Simulation summary

* otherwise clean Si(001)-(2×1), reaction CH3* + H* → CH4(g) (recombinative desorption) at facing atoms of two dimer rows (Si-CH3 and Ge-H), 2.36 nm² supercell: RPBE//r2SCAN+rVV10 (remark: not checked against measurements; a bare dimer is flat rather than buckled in some state; a structure isn't fully relaxed) reaction energy to the bound products, pre-desorption 1.34 eV
* Langmuir–Hinshelwood step from Rh(acac)3* and O* to Rh(CH₃C(O)CHC(CH₂)O)(acac)2* and OH* on Rh(100), acac: acetylacetonate: optB88-vdW//rev-vdW-DF2 (remark: this method puts whole depositions too far uphill) energy of reaction with all species adsorbed separately -1.87 eV
* AlCl₄* → AlCl₃* + Cl* on Al/Cu-terminated η2-CuAl(001) (axes b < c < a): r2SCAN+rVV10//rev-vdW-DF2 (remark: this method puts whole depositions too far uphill) energy of reaction with all species adsorbed separately -0.34 eV
* the reaction CH3OH* → CH3O* + H* on Ru(10-15) precovered with 0.6 cymene per nm², 1.69 nm² cell, cymene: p-cymene: rev-vdW-DF2 (remark: not checked against measurements; the search may have missed a lower arrangement of the layer) energy of reaction with all species adsorbed separately -1.01 eV
* SiF₂I₂* → SiFI₂* + F* on Si-terminated ZrSi₂(021) (c < a < b): r2SCAN+rVV10//rev-vdW-DF2 (remark: not checked against measurements) energy of reaction with all species adsorbed separately -1.07 eV
* reaction CHCCCHO* + O* → CHCCCO* + OH* on the Ir(100) surface: rev-vdW-DF2 (remark: not checked against measurements) energy of reaction with all species adsorbed separately -0.20 eV
* the reaction Al(N(CH3)2)(Cp)* → Al(N(CH3)2)* + (Cp)* on Al-terminated NiAl(100): rev-vdW-DF2 (remark: this method puts whole depositions too far uphill; an adsorbate's ring lies on the surface, and has nearly left its metal) energy of reaction with all species adsorbed separately -0.37 eV
* hydroxylated monoclinic ZrO₂ (1̄11) with a bridging OH density of 4.5 nm⁻², reaction O-Zr(NEt2)3* + H2O → O-Zr(NEt2)2(OH)* + HNEt2 (co-reactant's ligand exchange; following O-H* + Zr(NEt2)4 → O-Zr(NEt2)3* + HNEt2; the grafted Zr is bonded to two O of the surface), 1.33 nm² supercell: r2SCAN+rVV10 (remark: not checked against measurements; other bonds change too) overall reaction energy ΔE (isolated reactants → isolated products) -1.01 eV, relative energy of the adsorbed product state before desorption (separated reactants = 0) -0.96 eV